* weberite-type Gd3NbO7 (Cmcm, No. 63): DFT (r2SCAN) energy above the ground-state hull 16 meV per atom, atomization energy per atom 7.03 eV/atom, volumetric mass density 7.57 g/cm3